First-principles data

We ran DFT-r2SCAN on tetragonal CoNi2Be3 [P4/mmm, #123] and found that its bulk modulus B is 204 GPa. When the KxAg1−xNbO3 (x = 0.5)/NaSbO3 interface on NdGaO3(001) is calculated with a dielectric-dependent hybrid + spin-orbit coupling, the band offset VBM(first layer) − VBM(second layer) is 1.48 eV, the calculated Eg(first layer) is 2.43 eV and the calculated Eg(second layer) is 3.60 eV. When Fm-3m BaF2(111) on Cmc21 Rb2S3(110) is calculated with r²SCAN+rVV10, the interface separation energy is 0.236 J/m², the shortest film–substrate distance is 2.69 Å and the interface dipole Δ is 0.205 eV. We ran a dielectric-dependent hybrid + spin-orbit coupling on the PbTiO3/SrSnO3 interface on GdScO3(001) and found that its band offset VBM(first layer) − VBM(second layer) is 1.84 eV, its calculated Eg(first layer) is 2.42 eV and its calculated Eg(second layer) is 4.50 eV. When P-3m1 PdTe2(0001) on Fm-3m HgF2(111) is calculated with r²SCAN+rVV10 with HSE06 band edges (remark: this method failed a lab check: a barrier's change between two metals on one substrate), the barrier height ΦBn is 0.0124 eV and the barrier height ΦBp is 2.47 eV. We ran r²SCAN+rVV10 on the Fm-3m YP(100)/F-43m ZnSe(100) interface and found that its shortest film–substrate distance is 2.40 Å and its interface dipole Δ is -0.878 eV. When the P4/nmm BiOCl(001)/P6_3/mmc MoSe2(0001) heterojunction is calculated with r²SCAN+rVV10 with HSE06 band edges, the band offset VBM(film) − VBM(substrate) is -2.89 eV and the band offset CBM(film) − CBM(substrate) is -0.924 eV. We ran r²SCAN+rVV10 with HSE06 band edges on a film of P6_3/mmc Ti(0001) on Pn-3m Cu2O(111) (remark: this method failed a lab check: a barrier's change between two metals on one substrate) and found that its barrier height ΦBn is 0.663 eV and its barrier height ΦBp is 1.29 eV. When rhombohedral LiZn2InO4 [R-3m, #166] is calculated with DFT-HSE06, the calculated Eg^dir is 2.95 eV. When the Cmcm InBr(110)/Cmcm InI(010) heterojunction is calculated with r²SCAN+rVV10 with HSE06 band edges, the band offset VBM(film) − VBM(substrate) is -0.000711 eV and the band offset CBM(film) − CBM(substrate) is -0.111 eV. We ran r²SCAN+rVV10 on a Cr(110) coating on TiO2(110) (brookite type) (remark: this method failed a lab check: a work of adhesion's change between two substrates) and found that its work of interfacial separation per unit area is 1.98 J/m², its Wad (capped at 2γ_metal) is 1.98 J/m² and its wetting angle θ is 112 deg. When tetragonal La5P4Br [I4/m, #87] is calculated with r²SCAN+rVV10, the DFT (r2SCAN+rVV10) work of adhesion to the aluminum (001) surface is 1.35 J/m². We ran DFT-r2SCAN on tetragonal Be5Zn7P8 [P-4m2, #115] and found that its net magnetization is 0.00 μB per atom. When the Fm-3m KBr(100)/I4/mmm Ca4Sb2O(001) heterojunction, coincidence cell 2 is calculated with r²SCAN+rVV10 with HSE06 band edges, the band offset VBM(film) − VBM(substrate) is -3.22 eV and the band offset CBM(film) − CBM(substrate) is 0.929 eV. We ran r²SCAN+rVV10 with HSE06 band edges on the P2_1/c TaON(11-1)/P2_1/c Ag2SiS3(001) heterojunction and found that its band offset VBM(film) − VBM(substrate) is -1.14 eV and its band offset CBM(film) − CBM(substrate) is -0.571 eV. When an In2Se3-tet/HfSSe heterobilayer is calculated with r²SCAN+rVV10, the Eb is 13.0 meV/Å², the vertical distance between the layers is 3.48 Å and the interface dipole Δ is -0.0774 eV.